## RhCd12As23 [P1]
r²SCAN+rVV10 results
net moment: 0.00 μB per atom

## Ru15VB24 [P3m1], single vanadium impurity atom
r²SCAN results
heat of solution of the dopant: -1.00 eV
heat of solution of the dopant at saturation: 1.01 eV
change of volume by one atom of the dopant: -0.8 Å³
binding energy of the dopant with a vacancy: -0.23 eV

## ZrO2 [Pca21], La-on-Zr substitution
the study of a defect (r²SCAN, along one configuration coordinate) results
width of the defect's emission band at half its height, at 300 K: 0.73 eV
defect's Huang-Rhys factor: 17.8

## Lu2Ba2O5 [Ima2], (010) surface plane
r²SCAN results
surface energy: 1.09 J/m²